Within r²SCAN + SOC, electrons in Bi3SbSe6 in P21/m (remark: The undoped crystal's own electrons and holes change the coefficient by 10 μV/K or more up to 10¹⁸ per cm³ at 600 K and up to 10¹⁹ at 900 K, and the second set's often at heavier doping and lower temperature too. Those values hang on the gap, and on giving electrons and holes the same relaxation time. r2SCAN usually makes a gap too narrow. HSE06 gives these bands a gap of 0.86 eV) is found to have a 900 K Seebeck coefficient when doped to 1e+18 carriers per cubic centimeter of -270 μV/K, a 900 K Seebeck coefficient when doped to 1e+19 carriers per cubic centimeter of -347 μV/K, a 900 K Seebeck coefficient when doped to 1e+20 carriers per cubic centimeter of -200 μV/K and a 900 K Seebeck coefficient when doped to 1e+21 carriers per cubic centimeter of -65 μV/K. Free holes in beta-potassium carbonate in C2/c was studied in HSE06 + SOC (remark: The holes are so heavy that they may hop rather than move in bands, which the calculation assumes), where its 900 K Seebeck coefficient when doped to 1e+18 carriers per cubic centimeter equals 835 μV/K, its 900 K Seebeck coefficient when doped to 1e+19 carriers per cubic centimeter equals 637 μV/K, its 900 K Seebeck coefficient when doped to 1e+20 carriers per cubic centimeter equals 438 μV/K and its 900 K Seebeck coefficient when doped to 1e+21 carriers per cubic centimeter equals 237 μV/K. CB electrons in wurtzite indium arsenide in P6$_3$mc was studied in HSE06 + SOC, where its 900 K Seebeck coefficient when doped to 1e+18 carriers per cubic centimeter equals -190 μV/K and its 900 K Seebeck coefficient when doped to 1e+19 carriers per cubic centimeter equals -97 μV/K. Within HSE06 + SOC, CB electrons in K2NiF4-type potassium tetrafluorozincate is found to have a 900 K Seebeck coefficient when doped to 1e+18 carriers per cubic centimeter of -552 μV/K, a 900 K Seebeck coefficient when doped to 1e+19 carriers per cubic centimeter of -355 μV/K and a 900 K Seebeck coefficient when doped to 1e+20 carriers per cubic centimeter of -170 μV/K. Within HSE06 + SOC, free holes in KHTeOF$_4$ in P2$_1$ (remark: The holes are so heavy that they may hop rather than move in bands, which the calculation assumes) is found to have a 900 K Seebeck coefficient when doped to 1e+18 carriers per cubic centimeter of 848 μV/K, a 900 K Seebeck coefficient when doped to 1e+19 carriers per cubic centimeter of 649 μV/K, a 900 K Seebeck coefficient when doped to 1e+20 carriers per cubic centimeter of 450 μV/K and a 900 K Seebeck coefficient when doped to 1e+21 carriers per cubic centimeter of 248 μV/K. Within r²SCAN + SOC, free holes in magnesium zirconate in R3c (remark: The holes are so heavy that they may hop rather than move in bands, which the calculation assumes) is found to have a 900 K Seebeck coefficient when doped to 1e+18 carriers per cubic centimeter of 924 μV/K, a 900 K Seebeck coefficient when doped to 1e+19 carriers per cubic centimeter of 725 μV/K, a 900 K Seebeck coefficient when doped to 1e+20 carriers per cubic centimeter of 527 μV/K and a 900 K Seebeck coefficient when doped to 1e+21 carriers per cubic centimeter of 328 μV/K. Within HSE06, free holes in strontium germanate in P$\bar{1}$ (remark: The holes are so heavy that they may hop rather than move in bands, which the calculation assumes) is found to have a 900 K Seebeck coefficient when doped to 1e+18 carriers per cubic centimeter of 797 μV/K, a 900 K Seebeck coefficient when doped to 1e+19 carriers per cubic centimeter of 599 μV/K, a 900 K Seebeck coefficient when doped to 1e+20 carriers per cubic centimeter of 400 μV/K and a 900 K Seebeck coefficient when doped to 1e+21 carriers per cubic centimeter of 200 μV/K. Within HSE06 + SOC, CB electrons in Au$_3$AsS$_3$ in R3c is found to have a 900 K Seebeck coefficient when doped to 1e+18 carriers per cubic centimeter of -662 μV/K, a 900 K Seebeck coefficient when doped to 1e+19 carriers per cubic centimeter of -464 μV/K, a 900 K Seebeck coefficient when doped to 1e+20 carriers per cubic centimeter of -272 μV/K and a 900 K Seebeck coefficient when doped to 1e+21 carriers per cubic centimeter of -96 μV/K.